| crystal | case | functional | remark | result |
|---|---|---|---|---|
| near-interface B_Si–H complex in SiO$_2$/Si(001) model 2 | 2.8 Å into the Si from interface 1 | DFT-HSE06 | one site in one model | net magnetic moment (spin only) in charge state -1 1 μB; maximum Hirshfeld spin moment on a single atom (Si), charge state -1 0.45 μB |
| amorphous InGaZnO_x (In/Ga/Zn molar ratio 2/1/1) | O atom (neighbours Ga at 1.93 Å (which has 5 O), Zn at 1.98 Å (4 O), In at 2.25 Å (5 O), In at 2.37 Å (5 O); 2.55 Å from the defect) at an O vacancy (charge 0; the missing O was bonded to 1 In, 1 Ga and 1 Zn; nearest metals Ga at 1.4 Å, In at 1.8 Å, Zn at 2.0 Å, In at 3.6 Å and In at 3.8 Å), 1 eV broadening, energy scale calibrated to ZnO's measured peak | LAK with a full core hole on r2SCAN geometries | not checked against measurements; a learned potential made the glass | σ$_{peak}$ (O K-edge absorption, 1st of 4 peaks) 0.95 Mb; O K-edge XAS intensity at the top of peak 2 of 4 (as a cross section) 0.81 Mb; absolute height of the 3rd of 4 oxygen K-edge absorption peaks 0.54 Mb; O K-edge XAS peak cross-section (peak 4 of 4) 0.49 Mb |
| amorphous InGaZnO_x (In/Ga/Zn molar ratio 5/1/3) | O atom (neighbours Zn at 1.88 Å (which has 4 O), In at 2.05 Å (5 O), In at 2.09 Å (6 O); 3.1 Å from the defect) at interstitial H (charge -1; as H on metal; nearest metals In at 1.8 Å, In at 2.0 Å, Zn at 2.5 Å, Zn at 2.7 Å and In at 2.9 Å) | HSE06 ΔSCF on r2SCAN geometries | not checked against measurements; a learned potential made the glass; usually not the lowest form at this charge; without the cell's charged background, about 0.2 eV higher per unit of positive charge | oxygen 1s core-level binding energy minus its mean value in the film without defects -0.36 eV |
| amorphous In-Ga-O with In:Ga = 2:1 | Ga atom (bonded to 5 O; 3.53 Å from the defect) at an O vacancy (charge 0; the missing O was bonded to 2 In and 1 Ga; nearest metals In at 1.7 Å, Ga at 1.9 Å, In at 2.4 Å, In at 3.4 Å and In at 3.4 Å) | DFT-r2SCAN | not checked against measurements; a learned potential made the glass; it may ionize in a larger cell; with the core hole its sign may differ | initial-state Ga 1s core-level shift (CLS) from the mean Ga binding energy in the defect-free film 0.10 eV; Ga 1s BE shift (initial state only, same atom, defective minus pristine) 0.06 eV |
| Q³ α-cristobalite SiO$_2$(101) surface (4.9 SiOH nm⁻²) | band of the symmetric C-H stretch of CH2 bonded to two C (mixed with the C-H stretch of CH bonded to two C and Ir; the higher in wavenumber of 2 such; 2 modes per cell) at the reacting site after the step O-H* + Ir(EtCp)(cod) → O-Ir(cod)* + EtCpH (cod = 1,5-cyclooctadiene), 1.6 nm² cell | r2SCAN+rVV10 | not checked against measurements; the product may have lower forms | IR band intensity per simulation cell (electric field along the surface normal) 51 km/mol |
| near-interface Ga_As in the pseudomorphic Al$_{0.25}$Ga$_{0.75}$As/GaAs(001) heterostructure | 0.9 Å into the GaAs from interface 1, at a site bonded to 4 Ga | DFT-HSE06 | one site in one model | net magnetic moment (spin only) in charge state +2 0.00 μB; minimum bond length at the Ga atom (Ga–Ga bond), charge state +2 2.436 angstrom; net atomic charge on the Ga atom from IAO population analysis, charge state +2 0.09 e |
| H-terminated Si(001)-(2×1) under −1.5% in-plane strain | neutral Te atom on Si's site, 2.29 nm² cell | r2SCAN+rVV10 | this method missed its lab check | segregation energy from the 9th atomic layer to the surface layer, with the displaced H of that site given off as ½ H$_2$, negative if favorable -1.63 eV |
| amorphous HfO2 with 6.7 OH per nm² | reaction O-H* + O-HfCl3* → (O)2HfCl2* + HCl (later ligand exchange; following O-H* + HfCl4 → O-HfCl3* + HCl; the grafted Hf is bonded to one O and one OH of the surface), 1.19 nm² cell | HSE06-D3(BJ)//r2SCAN+rVV10 | not checked against measurements; may be largely strain; one patch of a glass that a learned potential made | energy of reaction to the separated products 1.20 eV; reaction energy ΔE before by-product desorption, products adsorbed 0.72 eV; energy cost of desorbing the gaseous product from the surface 0.48 eV |